DFT results

| compound | symmetry | system | theory | remark | result |
|---|---|---|---|---|---|
| Sn4SSe2Te | P4/mmm, No. 123 | - | DFT-PBEsol | - | cell volume per atom 27 Å³ per atom |
| MgH2OCl2 | Pnma, No. 62 | (001) face, slab thickness = 11.3 Å | DFT-r2SCAN | - | calculated electronic band gap 3.1 eV |
| Ca3Nb3Ir6AlZn2 | F222, No. 22 | - | DFT-HSE06 | doubtful: it includes the strain energy of another functional's geometry | E_mix (ref. CaNbIr2Al and CaNbIr2Zn, both I-4m2) -6.742 meV atom⁻¹ |
| Al2SiO5 | Pnnm, No. 58 | point defect Hg(Al) (5-fold site), 1/8 substitution | r²SCAN+rVV10 | - | total spin moment m_s of the cell 1 μB; max. atomic spin moment m_s 0.286 μB |
| TiVWSi6 | P2, No. 3 | neutral point defect v(Ti), 36-atom host supercell, chemical potentials taken from the elemental phases | TM | doubtful: it includes the strain energy of another functional's geometry | ΔE_f 3.8 eV |
| La2RhAs2 | P63/mmc | (11-20) surface, 8.5 Å film | SOGGA | - | E_vac − E_F 3.6 eV |
| La2Y3LuO9 | P3m1, No. 156 | neutral point defect V(O) (site 5 of 9), 45-atom host supercell, chemical potentials taken from the elemental phases | DFT-HSE06 | doubtful: it includes the strain energy of another functional's geometry | ΔE_f 6.7 eV |
| Ti4MoCo3 | P4/mmm, No. 123 | point defect Hf(Ti) (next to 4 Co, 4 Mo and 6 Ti), 1/16 substitution | DFT-PBEsol | - | electronic DOS in a window of about ±0.4 eV centered on the Fermi energy 1.006 states/eV per atom |
| rock-salt HfN | Fm-3m | - | WC | - | electronic DOS in a window of about ±0.4 eV centered on the Fermi energy 0.300 states/eV per atom |
| FePt3Ni3 | R3m, No. 160 | - | DFT-r2SCAN | - | net magnetization 0.9 μ_B/atom |
| W2Co | I4/mcm, No. 140 | - | DFT-r2SCAN | - | calculated electronic band gap 0.0 eV |
| SrCuSF | P4/nmm, No. 129 | (100) face, slab thickness = 17.5 Å | DFT-PBEsol | - | ionization potential 3.7 eV |